DFT results

- cubic In2O3, N_O defect, net spin 1 μB at charge +2 and 0 μB at charge +1: hybrid DFT (HSE06) (remark: one charge is never the lowest (negative U); such values missed their lab check) reorganization energy in charge state +2, from the optimized geometry of charge state +1 1.20 eV, Huang-Rhys parameter for charge state +2, from the relaxed geometry of charge state +1 36, effective vibrational energy ħΩ of the charge +2 state along the +2/+1 configuration coordinate 30 meV, reorganization energy in charge state +1, from the optimized geometry of charge state +2 1.33 eV, Huang-Rhys parameter for charge state +1, from the relaxed geometry of charge state +2 36, effective vibrational energy ħΩ of the charge +1 state along the +2/+1 configuration coordinate 34 meV
- amorphous indium gallium oxide with an atomic In:Ga ratio of 2:1, O atom (of a hydroxyl; neighbours Ga at 2.02 Å (which has 5 O), In at 2.14 Å (4 O), In at 2.48 Å (6 O); H at 0.977 Å; 0.98 Å from the defect) at interstitial H (charge -1; as a hydroxyl; nearest metals Ga at 2.5 Å, In at 2.5 Å, In at 2.9 Å, In at 2.9 Å and Ga at 2.9 Å): HSE06 on r2SCAN geometries (remark: such values missed their lab check; a learned potential made the glass; metals trap two of the electrons, and in HSE06 such forms are almost never as stable as charge +1; includes a lasting rearrangement of the glass) NQCC C_Q for ¹⁷O -5.98 MHz, quadrupolar asymmetry 0.55
- reaction Ti(CH3CH(CH3)O)4(g) → Ti(s) + 3 CH3C(CH3)O(g) + CH3CH2CH3(g) + H2O(g): ωB97M-V with measured sublimation enthalpies (remark: this method missed its lab check) ΔH_298K for the reaction 4.62 eV
- rhombohedral AlLaO3, Hf_Al–V_O center, charge +1: DFT (r2SCAN) (remark: the vacancy's electrons may be shared out unevenly) O Bader charge (mean of 4 atoms, 2.2 Å from defect centre) -1.45 e, atoms-in-molecules (AIM) charge of one aluminum atom 2.8 Å from the defect's center 2.19 e, La Bader charge (mean of 3 atoms, 2.9 Å from defect centre) 2.05 e, atoms-in-molecules (AIM) charge of one oxygen atom 3.0 Å from the defect's center -1.44 e, atoms-in-molecules (AIM) charge of one lanthanum atom 3.0 Å from the defect's center 2.09 e, O Bader charge (mean of 2 atoms, 3.3 Å from defect centre) -1.57 e
- clean anatase-TiO2(101), reaction MeOH → OMe* + H* (dissociative adsorption), 1.16 nm² cell: r2SCAN+rVV10 slab HOMO energy vs. vacuum before reaction -7.86 eV, energy of the slab's lowest unoccupied state relative to the vacuum level before reaction -4.97 eV, surface-normal dipole of the simulation cell at the TS minus that of the surface before reaction (positive outwards) 0.26 e Å
- elementary step SiH4* → SiH3* + H* on Si-covered Mo(321) with 5.4 preadsorbed Si atoms per nm², 1.11 nm² cell: RPBE//rev-vdW-DF2 (remark: the clean surface's value is doubtful) transition-state destabilization relative to the clean surface, both energies referenced to the gas (positive = less stable) 0.68 eV
- diamond cubic Si (Fd-3m), Au on Si's site next to Ge on Si's site, net spin 2 μB at charge +1 and 3 μB at charge 0: DFT (r2SCAN) (remark: the spin is unsure; such values missed their lab check) reorganization energy in charge state +1, from the optimized geometry of charge state 0 0.04 eV, Huang-Rhys parameter for charge state +1, from the relaxed geometry of charge state 0 2.1, effective vibrational energy ħΩ of the charge +1 state along the +1/0 configuration coordinate 18 meV, reorganization energy in charge state 0, from the optimized geometry of charge state +1 0.06 eV, Huang-Rhys parameter for charge state 0, from the relaxed geometry of charge state +1 3.0, effective vibrational energy ħΩ of the charge 0 state along the +1/0 configuration coordinate 20 meV
- amorphous Al2O3 with 7.2 OH groups per square nanometer, reaction O-H* + InMe3 → O-InMe2* + CH4 (first ligand exchange), 1.11 nm² cell: transition-state theory on r2SCAN+rVV10 (remark: this method missed its lab check on barriers; one patch of a glass that a learned potential made) log10 of the rate constant in s⁻¹ from the adsorbed state at 100 °C 7.2, log10 of the rate constant in s⁻¹ from the adsorbed state at 200 °C 8.4, log10 of the rate constant in s⁻¹ from the adsorbed state at 300 °C 9.2, log10 of the rate constant in s⁻¹ from the adsorbed state at 400 °C 9.7
- Mo5Si3 (I4/mcm, No. 140), N_i–V_Mo center, vacancy on the 16k Mo site, in a hole beside the vacant site: RPBE + defect scattering theory (remark: not checked against measurements) isotropic average of the dilute-limit defect resistivity per at.% 59.8 μΩ cm per at.%
- hydroxylated MgO(111), with 13.1 bridging OH per nm², band of the antisymmetric C-H stretch of CH3 bonded to N (3 modes per cell) at the reacting site after the step O-H* + Hf(NMe2)4 → O-Hf(NMe2)3* + HNMe2, 0.9 nm² cell: DFT-PBEsol (remark: such values missed their lab check in r2SCAN+rVV10; the product may have lower forms) intensity-weighted band center in the harmonic approximation 2976 cm⁻¹
- inward diffusion of N at the Al/Ru-terminated RuAl(110) surface, 1.3 N atoms/nm², from its most stable site up to 2.15 Å deep to that 2.15 to 4.3 Å deep: rev-vdW-DF2 (remark: not checked against measurements) overall activation barrier Ea (not ZPE-corrected) 1.45 eV, barrier zero-point correction ΔZPE -0.03 eV, preexponential factor A at 300 °C 8.9e+12 s⁻¹
- aqueous cleavage of the Si-O bond of Si(OH)2-O in the ring Si(OH)2O(Si(OH)2O) (a cluster model of strained SiO2) by HF with H3O⁺, 3 further explicit waters, etchant at 1 mol/L, its parts already together, associative path: LC-ωPBE-D3(BJ)/SMD//B3LYP-D4 (remark: this method missed its lab check; no saddle was found, so a constrained structure stands in for it; in ωB97M-V/SMD it lies below a neighboring minimum, so is no barrier from that side) Gibbs energy at 25 °C of the second transition state, where the silicon–oxygen bond breaks, referenced to infinitely separated reactants -10.8 kJ mol⁻¹